Calculated properties

Compound  Method  Remark  Result
the gas-phase reaction Al(N(CH3)2)2I → AlH(N(CH3)2)I + CH3NCH2  ωB97M-V//PBE0-D3(BJ)  not checked against measurements  reaction enthalpy at 298 K 167.0 kJ/mol
gas-phase reaction InEt → InH + C2H4  ωB97M-V//PBE0-D3(BJ)  not checked against measurements  reaction enthalpy at 298 K 99.1 kJ/mol; Gibbs energy of reaction at 298 K and 1 bar 63 kJ/mol; Gibbs energy of reaction at 500 K and 1 bar 38 kJ/mol; Gibbs energy of reaction at 700 K and 1 bar 14 kJ/mol